[r2SCAN on HSE06 geometries] 3C-SiC, Au on the Si site, 3C polytype, charge state -2, S = 1/2, approximately Cs symmetry: integrated spin density summed over all Au sites = 0.22 electrons, integrated spin density summed over all C sites = 0.70 electrons, integrated spin density summed over all Si sites = 0.08 electrons
[DD-PBE0 on HSE06 geometries] Si-I, complex formed by an Au substitutional and a Te substitutional, net charge +1, S = 1 spin state, roughly trigonal (C_3v) (remark: the ground state is unsure): integrated spin density summed over all Au sites = 0.33 electrons, integrated spin density summed over all Si sites = 1.65 electrons, integrated spin density summed over all Te sites = 0.02 electrons